Calculated properties

r2SCAN, from the Fermi surface run on hexagonal Co6Si2B (space group P-62m) finished: average Drude plasma frequency = 2.17 eV
r2SCAN meta-GGA run on tetragonal LaIrPO (102) surface (space group P4/nmm) finished: surface energy σ = 0.83 J/m2
r2SCAN, for the best-conducting or the mean polarisation run on FeCo5Ga4 (space group R-3m), wavelength: 555, thickness: 200 (remark: above a zero of ε1 at 1.41 eV that is too damped to count) finished: lowest plasmon energy for the most conductive or the average polarisation = 18.20 eV
r2SCAN meta-GGA run on trigonal NiAuSb2 (space group P-3m1) finished: net magnetic moment μ = 0.00 μB per atom
HSE06 hybrid DFT run on CdBeSe2 (space group I-42d) finished: calculated energy gap = 2.81 eV
r2SCAN meta-GGA run on rhombohedral Y2SiTe (10-17) surface (space group R-3m) finished: surface energy σ = 0.83 J/m2
r2SCAN meta-GGA run on tetragonal Ti4WC5 (001) surface (space group I4/m) finished: surface energy σ = 1.60 J/m2
r2SCAN+rVV10 run on orthorhombic Ti3NbC4 (space group Cmmm) finished: V/N = 10.4 Å3/atom
r2SCAN meta-GGA run on V2GeC (space group P63/mmc) finished: ratio of the two largest principal plasma energies (smaller/larger) = 1, solar absorptivity of a planar surface = 44 %, T_vis (daylight, 200 nm thick film) = 0.00 %, plasmonic quality factor −ε_1/ε_2 at 555 nm = 0.00, reflectivity at 555 nm = 50 %, polarization-dependent reflectance difference (555 nm) = 15 points
r2SCAN meta-GGA run on L21 Co2NbAl finished: net magnetic moment μ = 0.50 μB per atom; vs lab value: saturation moment per atom = 0.338 μB (at 4.2 or 5 K)
the Boltzmann equation for a metal (r2SCAN, scaled by Ziman's formula, with PBEsol's spin-orbit correction) run on orthorhombic NiIrP (space group Pnma), spin-orbit: if heavy finished: ρ_ph(77 K) from Ziman's formula (r2SCAN, with any SOC correction) = 8.40 uOhm cm
HSE06 hybrid DFT run on gamma-Mo4O11 (space group Pnma) finished: heat of formation = -1.92 eV atom⁻¹; vs lab value: Mo4O11 (mP60, P21/c): formation enthalpy = -2834 kJ/mol (single crystal, 298.15 K, derived from peritectic phase equilibrium)